- GaN, cobalt-for-gallium substitution (Co_Ga), charge +1, spin 5/2, about C3v symmetry, nucleus: Ga with 4 N at 1.93 to 1.99 Å, 3.19 Å from the atom with the most spin, mean of 3 alike: PBEsol on HSE06 geometries quadrupole coupling eQVzz/h of ⁶⁹Ga 14.0 MHz, net spin on the atom (in its Voronoi cell) 0.016 electrons
- monoclinic Ga2O3, lithium-for-gallium substitution adjacent to a hydrogen interstitial defect (Li_Ga–H_i), charge 0, spin 1/2, on the Ga site with 4 O at a mean 1.84 Å, about C1 symmetry, nucleus: Ga with 6 O at 1.92 to 2.08 Å, 2.0 Å from the atom with the most spin: PBEsol on HSE06 geometries (remark: the sign means little, as η is near 1) quadrupole coupling eQVzz/h of ⁶⁹Ga 9.83 MHz